Formula  Space group  Theory  Reflectance (450 nm) [%]  Reflectance (550 nm) [%]  Reflectance (633 nm) [%]  Reflectance (650 nm) [%]
Y3Rh4Si4  Immm, no. 71  r2SCAN meta-GGA  43  51  60  60
BaAg2GaGe  P4/nmm, no. 129  r2SCAN meta-GGA  34  61  63  64
Hf6Sn2B  P-62m, no. 189  r2SCAN meta-GGA  44  56  55  56
CaLa2Rh4As3  P-4m2, no. 115  r2SCAN meta-GGA  51  51  51  49
La5NiGe3  P63/mcm, no. 193  r2SCAN meta-GGA  50  50  49  49
Sc4NSe3  Cmmm  r2SCAN meta-GGA  24  28  31  33
NbVW4Mo2  P-4m2, no. 115  r2SCAN meta-GGA  56  56  58  59
Ba3Ga2Ge2  C2/m, no. 12  r2SCAN meta-GGA  44  42  40  40
K2Mg5In3  I4/mmm, no. 139  r2SCAN meta-GGA  76  60  64  64
Hf3Ti  Pmm2  r2SCAN meta-GGA  56  60  57  56
Sr2Cu6As3  P-62m, no. 189  r2SCAN meta-GGA  47  38  43  43
NbMoFe4  F-43m, no. 216  r2SCAN meta-GGA  61  61  60  60
Hf2Pd9Te  P4/mmm  r2SCAN meta-GGA  58  55  53  52
Sr2Au3Zn2  Cmcm  r2SCAN meta-GGA  53  62  64  65
L21 Ru2MnGe  -  r2SCAN meta-GGA  52  53  52  53
CaAg4Si2  Cmmm, no. 65  r2SCAN meta-GGA  49  52  56  56
Pt2As  P63/mmc, no. 194  r2SCAN meta-GGA  51  60  61  62
Y5NbN6  C2/m, no. 12  r2SCAN meta-GGA  23  11  15  16
AuSn4Sb2  C2/m, no. 12  r²SCAN+rVV10  59  60  64  65
SrZn3Sb3  P63/m, no. 176  r²SCAN+rVV10  42  33  26  25
ZrNbBi  I4/mmm, no. 139  r2SCAN meta-GGA  47  49  53  54
SrMgAg4Al2  R-3m, no. 166  r2SCAN meta-GGA  53  65  80  80
Zr4Ga2Al9Si  Pmmm, no. 47  r2SCAN meta-GGA  56  58  57  57
Y4NiAl  F-43m, no. 216  r2SCAN meta-GGA  56  55  52  52
BiScSbO6  P-31c, no. 163  r2SCAN meta-GGA  16  20  16  16
Sc3GaB4  Pmmm  r2SCAN meta-GGA  40  39  39  40
ordered Mg2.5Zn0.5Pd2  P4/mmm, no. 123  r2SCAN meta-GGA  68  69  75  76
Cu14AlSi  Amm2, no. 38  r2SCAN meta-GGA  62  73  76  77
MgAg6Ga5  C2/m, no. 12  r2SCAN meta-GGA  80  82  80  80
BaAg2SnAs  I4mm, no. 107  r²SCAN+rVV10  43  42  41  41
L12 TiZn3  Pm-3m, no. 221  r2SCAN meta-GGA  35  40  54  55
Sr2ZnGe3  P63/mmc, no. 194  r2SCAN meta-GGA  44  50  49  48